DFT results

Y8Si3Ge5O28 (P1)
functional: HSE06 hybrid DFT
volume: 13 Å³ per atom

Ga$_{6}$Te$_{4}$SeS (Cm)
functional: rVV10
hole mass (harmonic mean over directions): 0.317 m_e

SnMgPAs (Cc), (010) surface, thickness t = 4.2 Å
functional: r2SCAN meta-GGA
electron affinity: 4.1 eV

SnGe4S2Te3 (R3m)
functional: DFT-LDA
calculated band gap: 0.4 eV

ordered Mg$_{0.8}$Zn$_{0.2}$Ag, (110) thin film, ca. 9 Å thick, outermost magnesium exchanged for cadmium
functional: r2SCAN meta-GGA
work function: 4.5 eV

SnTl$_{2}$MgTe$_{4}$ (I-42m), neutral Sn vacancy defect (VSn), 32 atoms per supercell, pure elements as reference
functional: r2SCAN meta-GGA
defect formation energy: 2.5 eV

Al$_{5}$Ru$_{6}$Ta (C2/m)
functional: HSEsol
density of states within about 0.4 eV of the Fermi level: 0.473 states/eV per atom

Ir$_{2}$Fe (P2$_{1}$/m), neutral O at an interstitial site ($\mathrm{O_{i}}$), 24-atom supercell, Ir-rich conditions
functional: vdW-DF2
remark: doubtful: it includes the strain energy of another functional's geometry
defect formation energy: 2.7 eV

SnRuCa, (100) thin film, slab thickness of about 9 Å, surface indexed in the ordered cell
functional: DFT-LDA
work function: 3.8 eV

SnPb$_{4}$Se$_{2}$Te$_{3}$ (Cm)
functional: HSE06 hybrid DFT
shortest distance between two atoms: 2.940 Å

In3GaP2As2 (R3m), Sb substituting for P (site 1 of 4), 1 in 12
functional: r2SCAN meta-GGA
lattice constant a: 4.188 Å
lattice constant c: 82.31 Å
mean distance from the doped site to its 4 nearest neighbours: 2.757 Å
change in volume per atom: 1.387 %

zirconium disulfide (Cmc2$_{1}$)
functional: rVV10
volume: 23 Å³ per atom

AlZn$_{2}$CaSi (I-4m2), (100) surface, thickness t = 10.0 Å
functional: DFT (PBEsol)
surface energy: 1.0 J/m²

CoCdC$_{2}$O$_{6}$ (R-3), neutral O vacancy defect (VO), 40 atoms per supercell, pure elements as reference
functional: HSE06 hybrid DFT
defect formation energy: 4.6 eV

perovskite GaYO$_{3}$ (Pnma), (100) surface, thickness t = 5.5 Å
functional: HISS
calculated band gap: 5.0 eV

Mo$_{10}$Ta (C2/m), (110) surface, thickness t = 12.4 Å
functional: optPBE-vdW
density of states within about 0.2 eV of the Fermi level: 0.779 states/eV per atom

Sc3Ga2N5 (Immm), (010) surface, 8.9 Å film
functional: HSE06 hybrid DFT
calculated smallest direct gap: 2.008 eV

BaHOBr (Pnma), (010) surface, 6.5 Å film
functional: DFT (PBEsol)
surface energy: 0.4 J/m²

AgCu$_{2}$Sc$_{3}$Se$_{6}$ (P-31m)
functional: MACE-MPA-0 (machine-learned potential)
volume: 21 Å³ per atom

A15 IrNb$_{3}$, Na substitutional on Nb (NaNb), 1-in-24 replacement
functional: DFT (PBEsol)
density of states within about 0.4 eV of the Fermi level: 0.730 states/eV per atom

Ta$_{5}$HfC$_{6}$ (P4/mmm), neutral Ta vacancy defect (VTa) (site 1 of 3), 48 atoms per supercell, pure elements as reference
functional: SevenNet-0 (machine-learned potential)
defect formation energy: 3.1 eV

TiPt7 (C2/m), Zr substituting for Ti, 1 in 4
functional: r2SCAN meta-GGA
density of states within about 0.4 eV of the Fermi level: 0.787 states/eV per atom

FePt2Zn (P4/mmm)
functional: DFT (PBEsol)
density of states within about 0.2 eV of the Fermi level: 0.472 states/eV per atom
mean Fermi velocity: 5.568 10⁵ m/s
spin polarisation near the Fermi level: -35.80 %
shear modulus (Hill average): 89.11 GPa
Young's modulus (Hill average): 235.0 GPa
elastic constant C11: 375.1 GPa

Al$_{6}$AuBa (P4/mmm), neutral Ba antisite on the Al site (BaAl) (5-fold site), 32 atoms per supercell, pure elements as reference
functional: WC
remark: doubtful: it includes the strain energy of another functional's geometry
defect formation energy: 1.4 eV